Calculated properties

- Sc2MgSiC (space group P4/mmm, No. 123): DFT-r2SCAN ω_p 2.02 eV, r.m.s. Fermi speed 5.50 ×10⁵ m/s, ρ_0 × λ 67.2 ×10⁻¹⁶ Ω m², lowest plasma frequency ω_p 1.88 eV, maximum plasma frequency 2.29 eV, best-axis ρλ 53.3 ×10⁻¹⁶ Ω m²
- ScCuZn2 (space group Fm-3m, No. 225): DFT-r2SCAN ω_p 4.93 eV, r.m.s. Fermi speed 6.21 ×10⁵ m/s, ρ_0 × λ 13.4 ×10⁻¹⁶ Ω m²
- Mg2Rh5AgB2 (space group P4/mbm, No. 127): DFT-r2SCAN ω_p 4.54 eV, r.m.s. Fermi speed 5.19 ×10⁵ m/s, ρ_0 × λ 13.4 ×10⁻¹⁶ Ω m², lowest plasma frequency ω_p 2.46 eV, maximum plasma frequency 7.06 eV, best-axis ρλ 5.89 ×10⁻¹⁶ Ω m²
- Ti4MnIr5 (space group P4/mmm, No. 123): DFT-r2SCAN ω_p 4.57 eV, r.m.s. Fermi speed 4.05 ×10⁵ m/s, ρ_0 × λ 9.95 ×10⁻¹⁶ Ω m², lowest plasma frequency ω_p 2.06 eV, maximum plasma frequency 5.40 eV, best-axis ρλ 7.15 ×10⁻¹⁶ Ω m²